DFT results

1. K₂GeBr₆ (P3̄m1): rev-vdW-DF2 average volume per atom 31.4 Å³/atom
2. SrAg₄In₄ (P4/nbm): r²SCAN average volume per atom 24.6 Å³/atom